DFT results

initially unpassivated, dimerized silicon (100) in the buckled p(2×2) structure, after adsorbing 3.4 fluorine atoms per nm², removal of one surface atom as SiF(g), 1.18 nm² supercell / r2SCAN+rVV10 (remark: not checked against measurements; an upper bound) / E$_{removal}$ (easiest site found, any ligands from the surface) 6.00 eV